Computed values

Σ25 (534)[11-2] symmetric tilt grain boundary in bcc W | r²SCAN | shortest W-W distance 2.52 Å